Simulation summary

DFT-r2SCAN predicts that an In atom (bonded to 5 O; 2.80 Å from the defect) at an O vacancy holding one H (charge -1; as H on metal; the missing O was bonded to 2 In and 1 Ga; nearest metals Zn at 1.5 Å, In at 1.9 Å, Zn at 2.1 Å, Zn at 2.6 Å and Ga at 3.0 Å) in amorphous InGaZnO4 (cooled at 270 K/ps) (remark: such values missed their lab check, which had only other elements; a learned potential made the glass; metals trap two of the electrons, and in HSE06 such forms are almost never as stable as charge +1; includes a lasting rearrangement of the glass) has a ¹¹⁵In quadrupolar coupling constant C_Q of 186 MHz and an electric-field-gradient (EFG) asymmetry η of 0.31.
DFT-r2SCAN gives an In atom (bonded to 5 O; 3.66 Å from the defect) at an O vacancy holding one H (charge -1; as H on metal; the missing O was bonded to 3 In and 1 Ga; nearest metals Ga at 1.6 Å, In at 1.7 Å, In at 2.3 Å, In at 2.5 Å and Ga at 3.7 Å) in a-In–Ga–Zn–O with cation ratio In:Ga:Zn = 3:2:1 (remark: such values missed their lab check, which had only other elements; a learned potential made the glass; it may ionize in a larger cell; metals trap two of the electrons, and in HSE06 such forms are almost never as stable as charge +1) a ¹¹⁵In quadrupolar coupling constant C_Q of 229 MHz and an electric-field-gradient (EFG) asymmetry η of 0.32.
DFT-r2SCAN predicts that an In atom (bonded to 6 O; 2.63 Å from the defect) at interstitial H (charge +1; as a hydroxyl; nearest metals In at 2.6 Å, In at 2.6 Å, In at 2.7 Å, In at 2.8 Å and Zn at 3.5 Å) in a-In–Ga–Zn–O with cation ratio In:Ga:Zn = 5:1:6 (remark: such values missed their lab check, which had only other elements; a learned potential made the glass; includes a lasting rearrangement of the glass) has a ¹¹⁵In quadrupolar coupling constant C_Q of -194 MHz and an electric-field-gradient (EFG) asymmetry η of 0.75.
HSE06 on r2SCAN geometries predicts that an In atom (bonded to 5 O; 3.71 Å from the defect) at an O vacancy (charge +2; the missing O was bonded to 2 In and 1 Ga; nearest metals In at 2.2 Å, In at 2.4 Å, Ga at 2.8 Å, Ga at 3.1 Å and Ga at 3.4 Å) in non-crystalline In-Ga oxide of metal composition In:Ga = 1:1 (remark: such values missed their lab check, which had only other elements; a learned potential made the glass; includes a lasting rearrangement of the glass) has a ¹¹⁵In quadrupolar coupling constant C_Q of -195 MHz.
r2SCAN with semicore states predicts that an In atom (bonded to 5 O at 2.10 to 2.18 Å) in amorphous In2O3 (defect-free, quenched sample 3) (remark: such values missed their lab check, which had only other elements; a learned potential made the glass) has a ¹¹⁵In quadrupolar coupling constant C_Q of -140 MHz.
LAK on r2SCAN geometries predicts that an In atom (neighbours O at 2.10, 2.18, 2.20, 2.24 and 2.27 Å; H at 1.87 Å; nearest metal In at 2.98 Å; 1.87 Å from the defect) at an O vacancy holding two H (charge 0; as two H on metals; the missing O was bonded to 3 In; nearest metals In at 1.9 Å, In at 2.2 Å, In at 2.3 Å, Zn at 2.9 Å and Zn at 3.2 Å) in a-In–Ga–Zn–O with cation ratio In:Ga:Zn = 4:2:3 (remark: such values missed their lab check, which had only other elements; a learned potential made the glass) has a ¹¹⁵In quadrupolar coupling constant C_Q of 174 MHz and an electric-field-gradient (EFG) asymmetry η of 0.50.
DFT-r2SCAN predicts that an In atom (bonded to 6 O; 2.57 Å from the defect) at interstitial H (charge +1; as a hydroxyl; nearest metals Zn at 2.3 Å, Zn at 2.3 Å, Zn at 2.5 Å, In at 2.6 Å and In at 2.7 Å) in a-In–Ga–Zn–O with cation ratio In:Ga:Zn = 3:1:2 (remark: such values missed their lab check, which had only other elements; a learned potential made the glass) has a ¹¹⁵In quadrupolar coupling constant C_Q of -160 MHz and an electric-field-gradient (EFG) asymmetry η of 0.83.
DFT-r2SCAN predicts that an In atom (bonded to 6 O; 3.15 Å from the defect) at interstitial H (charge +1; as a hydroxyl; nearest metals In at 2.5 Å, In at 2.6 Å, In at 2.8 Å, Ga at 3.1 Å and In at 3.1 Å) in amorphous In-Ga-Zn oxide (In:Ga:Zn = 4:1:1) (remark: such values missed their lab check, which had only other elements; a learned potential made the glass) has a ¹¹⁵In quadrupolar coupling constant C_Q of -257 MHz and an electric-field-gradient (EFG) asymmetry η of 0.39.
HSE06 on r2SCAN geometries gives an In atom (bonded to 6 O at 2.09 to 2.35 Å) in a-In–Ga–Zn–O with cation ratio In:Ga:Zn = 2:1:1 (defect-free, quenched sample 5) (remark: such values missed their lab check, which had only other elements; a learned potential made the glass; the sign means little, as η is near 1) a ¹¹⁵In quadrupolar coupling constant C_Q of 185 MHz.
DFT-r2SCAN predicts that an In atom (neighbours O at 2.09, 2.12, 2.14 and 2.20 Å; H at 1.85 Å; nearest metal Zn at 2.97 Å; 1.85 Å from the defect) at an O vacancy holding one H (charge +1; as H on metal; the missing O was bonded to 1 In, 1 Ga and 2 Zn; nearest metals Zn at 1.6 Å, In at 2.0 Å, Ga at 2.5 Å, Zn at 3.1 Å and Zn at 3.3 Å) in a-In–Ga–Zn–O with cation ratio In:Ga:Zn = 1:1:2 (remark: such values missed their lab check, which had only other elements; a learned potential made the glass; includes a lasting rearrangement of the glass) has a ¹¹⁵In quadrupolar coupling constant C_Q of 147 MHz and an electric-field-gradient (EFG) asymmetry η of 0.58.
DFT-r2SCAN predicts that an In atom (with a share of the trapped electrons; neighbours O at 2.18, 2.19, 2.22, 2.25 and 2.32 Å; nearest metal In at 2.86 Å; 4.14 Å from the defect) at interstitial H (charge -1; as a hydroxyl; nearest metals Ga at 2.3 Å, In at 2.4 Å, In at 2.4 Å, Zn at 2.5 Å and Ga at 2.5 Å) in a-In–Ga–Zn–O with cation ratio In:Ga:Zn = 2:2:1 (remark: such values missed their lab check, which had only other elements; a learned potential made the glass; it may ionize in a larger cell; metals trap two of the electrons, and in HSE06 such forms are almost never as stable as charge +1) has a ¹¹⁵In quadrupolar coupling constant C_Q of -122 MHz and an electric-field-gradient (EFG) asymmetry η of 0.76.
LAK on r2SCAN geometries predicts that an In atom (bonded to 5 O; 3.58 Å from the defect) at an O vacancy holding two H (charge 0; as two H on metals; the missing O was bonded to 1 Ga and 2 Zn; nearest metals Zn at 1.8 Å, Zn at 1.9 Å, Ga at 2.4 Å, Zn at 3.3 Å and Ga at 3.3 Å) in amorphous In-Ga-Zn oxide (In:Ga:Zn = 1:1:4) (remark: such values missed their lab check, which had only other elements; a learned potential made the glass) has a ¹¹⁵In quadrupolar coupling constant C_Q of -231 MHz.
LAK on r2SCAN geometries gives an In atom (bonded to 5 O; 3.69 Å from the defect) at interstitial H (charge -1; as H on metal; nearest metals Zn at 1.6 Å, Ga at 2.2 Å, Zn at 2.7 Å, Ga at 2.9 Å and In at 3.0 Å) in a-In–Ga–Zn–O with cation ratio In:Ga:Zn = 1:3:2 (remark: such values missed their lab check, which had only other elements; a learned potential made the glass; usually not the lowest form at this charge) a ¹¹⁵In quadrupolar coupling constant C_Q of 236 MHz.